DFT results

1. Bi-doped 4H-SiC (P6₃mc, 3.0×10²¹ cm⁻³, 6.25% of Si sites substituted), r2SCAN cell dimensions of the dopant-free crystal, periodic neutral dopants, k site 4-fold coordinated by C, local point group 3m, spin-orbit effects excluded: TASK on r2SCAN geometries (remark: not checked against measurements; another form is close in energy, and other methods may prefer it; its carriers are neither clearly free nor bound) mean energy of the Bi s level in the conduction band (above the valence band edge) 3.36 eV, bottom of the Bi s level in the conduction band (above the valence band edge) 1.90 eV, top of the Bi s level in the conduction band (above the valence band edge) 4.22 eV, filling of the Bi s level in the conduction band 34 %, share on Bi of the Bi s level in the conduction band 34 %